Simulation summary

monoclinic HfO₂(010) between molybdenum(110) electrodes, Mo atom (bonded to 1 O at 2.23 Å, 9 Mo at 2.65 to 3.32 Å and 1 Al at 2.71 Å; bonded to the added Al; in the electrode's outer plane) at Al on Mo's site (in the electrode's outer plane) in a stack; PBEsol ΔSCF on r2SCAN geometries (remark: atoms' shifts narrowly missed their lab check; one small model of the interface); Mo 3d core-level shift relative to the same atom in the defect-free structure -0.15 eV; ΔEB^initial(Mo 3d) vs. the same atom without the defect -0.16 eV; core-hole screening contribution to the Mo 3d shift with respect to the same atom in the absence of the defect 0.01 eV
2H-MoS₂ (space group P6₃/mmc, No. 194), complex formed by substitutional Se on the S site and interstitial H, 2H polytype, at the measured lattice, charge +1, atom: Mo with 5 S at 2.37 to 2.40 Å and 1 Se at 2.53 Å, 2.5 Å from the defect; PBEsol ΔSCF on r2SCAN geometries (remark: such values missed their lab check, which had only other elements); EB(Mo 3d) − EB(Mo 3d, perfect crystal) 0.37 eV
amorphous Al₂O₃ film on a monolayer of MoS₂, Mo atom (bonded to 5 S at 2.37 to 2.39 Å; 2.4 Å from the defect's centre; 2.9 Å into the monolayer MoS2 from the other interface) at an S vacancy (charge -2; spin moment 2 μB; 1.6 Å into the monolayer MoS2 from the interface) in a stack; HSE06 ΔSCF on HSE06+D3(BJ) geometries (remark: atoms' shifts narrowly missed their lab check; one small model of the interface; the mean of any spin-split line); Mo 3d core-level shift relative to the same atom in the defect-free structure -1.67 eV